DFT results

Within PET-OMat-S (machine-learned potential), Sc2GaAlN4 in C2/m, No. 12 is found to have a lowest optical phonon at the zone centre (negative if imaginary) of 133.9 cm⁻¹. magnesium germanium nitride (MgGeN2) in R-3m, No. 166 was studied in PBEsol, where its density equals 5.487 g/cm³, its mean distance to the nearest neighbour equals 2.079 Å, its lattice constant a equals 2.964 Å, its lattice constant c equals 14.91 Å and its mean distance from the Ge site to its 6 nearest neighbours equals 2.040 Å. In the lab, MgGeN2 (Pna21) shows a density of 4.41 g/cm³ (X-ray density, X-ray powder diffraction). Within MACE-MPA-0 (machine-learned potential), MnFePtNi in Cmmm is found to have a bulk modulus of 156 GPa. Co2PtPd in Pmmm, No. 47 (alternating spin-up and spin-down (001) planes) was studied in PBE, where its calculated band gap equals 0.00 eV. Within LDA, InGaPAs in Pmm2, No. 25 is found to have a shear modulus (Hill average) of 38.63 GPa, a Young's modulus (Hill average) of 98.29 GPa, a Poisson's ratio (Hill average) of 0.272, a Vickers hardness (empirical estimate) of 5.833 GPa, a longitudinal speed of sound in a polycrystal of 4.903 km/s and a transverse speed of sound in a polycrystal of 2.743 km/s. Within vdW-DF-C09, scandium oxide (Sc2O3) in R-3c, No. 167 is found to have a calculated band gap of 4.20 eV. Experiment gives Sc2O3 (Ia-3) a band gap of 5.9 eV (single crystal). Within PBE+D3, Mg3S2Se in R3, No. 146 is found to have a hole mass (harmonic mean over directions) of 0.649 m_e. YBiAl2O6 in R32, No. 155 (cell parameters taken from LaBiAl2O6) was studied in HSE06, where its calculated smallest direct gap equals 3.649 eV. Within PBEsol, lithium hydride (LiH) in Fm-3m, No. 225 (-3% (111) biaxial strain, out-of-plane dimension fixed) is found to have a lowest optical phonon at the zone centre (negative if imaginary) of 689.3 cm⁻¹ and a mean electronic relative permittivity of 4.857. Experimentally, unstrained LiH (Fm-3m) has an electronic permittivity of 3.6 (table mostly at 300 K). Cs2AlGaS4 in C2, No. 5 was studied in r²SCAN, where its volume equals 31.4 Å³/atom. In2GaAlSb4 in Fmm2 was studied in PBE, where its volume equals 33.2 Å³/atom. Within rev-vdW-DF2, Sn3GeO4 in P21, No. 4 is found to have a mean electron effective mass of 0.39 m_e. SnCuO2 in P4mm was studied in PBE+D3(BJ), where its formation energy equals -0.79 eV/atom. Within PBE, Ba2PrNiSe5 in Cmc21, No. 36 is found to have a lattice constant a of 4.309 Å, a lattice constant b of 19.00 Å and a lattice constant c of 13.54 Å. Within PBE+U, pyrochlore Y2Mn2O7 (biaxial ε∥ = +1.5%, (001) plane) is found to have a largest spin moment on one atom of 3.180 μB. α-quartz silica in P3221, No. 154 was studied in PBEsol, where its formation energy equals -2.93 eV/atom. Experiment gives it a formation enthalpy of -3.1471 eV/atom (alpha, 298 K). TiMoNi2Si4 in P2/m, No. 10 was studied in PBEsol (remark: doubtful: it includes the strain energy of another functional's geometry), where its formation energy equals -0.48 eV/atom. ZrPdSe4 in P2/m, No. 10 (cell parameters taken from ZrPdTe4) was studied in WC (remark: doubtful), where its density of states within about 0.2 eV of the Fermi level equals 0.280 states/eV per atom. CdHgS2 in Cm, No. 8 was studied in PBEsol, where its bulk modulus equals 61 GPa. Within PBEsol, SnGe2 in I4/mmm is found to have a density of 7.009 g/cm³, a mean distance to the nearest neighbour of 2.889 Å, a lattice constant a of 3.476 Å, a lattice constant c of 10.35 Å and a shortest distance from Sn to another atom of 3.142 Å. TlReS4 in I41/amd, No. 141 (pressurized to 2 GPa) was studied in PBE, where its change in volume equals -10.06 %. TaNbO5 in Pm, No. 6 (biaxial ε∥ = +1.5%, (001) plane) was studied in TPSS (remark: doubtful), where its hole mass (harmonic mean over directions) equals 2.172 m_e. Cu2ZnSnS3Se in C2 was studied in r²SCAN, where its formation energy equals -0.55 eV/atom. MgNi2O3 in P-3m1 (-3% biaxial strain in the (0001) plane) was studied in rigid-ion Morse (force field), where its energy relative to the unstrained cell equals 21.08 meV/atom and its mean in-plane stress, positive in tension equals -12.71 GPa.